Task: estimate the GAM result for Ca2Ru3O10 [C2/m] (remark: doubtful: it includes the strain energy of another functional's geometry).
Answer: formation energy per atom -1.1 eV/atom